First-principles data

With r2SCAN+rVV10, we obtain for the etch step (*Ge)(*GeH)2Ge• + HF(g) → (*Ge)(*GeH)2GeF + H(g) (the dangling bond taking F from HF) on mono-H-terminated Ge(110), one H per top-layer Ge (cell area 1.36 nm²) a new germanium–fluorine bond length in the product of 1.77 Å.